Simulation summary

- Si$_2$CGe (space group #42): sX-LDA theoretical bandgap energy 0.00 eV
- MgMoSe$_4$ (space group #15): DFT-r2SCAN theoretical bandgap energy 0.00 eV
- TiGeO4 (space group I-4m2), 1 + 1 superlattice: TASK theoretical bandgap energy 3.18 eV
- Fr2NbSeCl5 (space group I4mm), -1.5% uniaxial strain along [001]: r2SCANh theoretical bandgap energy 2.57 eV
- PdAgC$_2$ (space group #194), in the PdAgO$_2$ lattice: r2SCAN+rVV10 theoretical bandgap energy 0.00 eV
- ordered Mg$_{0.5}$Cd$_{0.25}$Zn$_{0.25}$Se$_{0.25}$S$_{0.75}$ (space group #6): DD-r2SCANH theoretical bandgap energy 3.77 eV
- ordered CdS$_{0.2}$Se$_{0.2}$Te$_{0.6}$ (space group #160), +1.6% [0001] uniaxial strain, lateral dimensions fixed: DD-r2SCANH theoretical bandgap energy 1.22 eV
- LaO2 (space group P-1): DFT-r2SCAN theoretical bandgap energy 0.00 eV